DFT results

We ran r²SCAN+rVV10 on the reaction N-H* + SiHMe3 → N-SiMe3* + H2 (first ligand exchange) on (0001) face of β-Si₃N₄ bearing 6.0 NH₂ and 6.0 NH per 100 Å² (1.50 nm² surface cell) and found that its new Si-N bond length in the product is 1.72 Å.